Pb2GeSiO8 (space group C2/m) | DFT (LDA) | average nearest-neighbor distance at the 6-coordinate Pb site 2.131 Å